At the PBEsol level, a single Os adatom on Pd(100) (remark: the adatom is metastable, as it's lower once it enters or rearranges the surface) shows an energy change on exchange with a surface atom of -1.431 eV.